Crystal, Space group, System, Theory, Energy of substitution [eV]
Y5Si3, P63/mcm, "Al substituting for Si, 1 in 12", HSE06 hybrid DFT, 1.19
Zn3Ta2O8, C2/c, "P replacing O (site 4 of 4), 1/16 substitution", r2SCAN+D3(BJ)-ATM, 5.64